Calculated properties

HgCd4Te5 [R3m]; r2SCAN + SOC (remark: The undoped crystal's own electrons and holes change the coefficient by 10 μV/K or more up to 10¹⁸ per cm³ at 600 K and up to 10¹⁹ at 900 K, and the second set's often at heavier doping and lower temperature too. Those values, of which some even have their sign reversed, hang on the gap, and on giving electrons and holes the same relaxation time. r2SCAN usually makes a gap too narrow. HSE06 gives these bands a gap of 0.75 eV); undoped conductivity over relaxation time (c, 300 K): 0.00027 ×10¹⁸ per Ω m s; undoped conductivity over relaxation time (c, 600 K): 0.036 ×10¹⁸ per Ω m s; undoped conductivity over relaxation time (c, 900 K): 0.21 ×10¹⁸ per Ω m s
Li2Fe2Cl7 [#12]; r2SCAN+U+rVV10 shifted to the HSE06 gap; efficiency of an ideal solar cell 0.5 μm thick by direct absorption: 13.7 %
Fe6Al5Ge [#10]; DFT-r2SCAN (remark: metallic, and in good metals electrons carry most of the heat); bulk over shear modulus: 1.61; longitudinal sound speed: 6.51 km/s; transverse sound speed: 3.79 km/s; mean sound speed: 4.20 km/s; Debye temperature: 539 K; minimum lattice thermal conductivity: 1.5 W/(m K)
IrO2 (100) [P42/mnm] grown on SiO2 (101) [I-42d]; r2SCAN+rVV10; interface dipole: -0.19 eV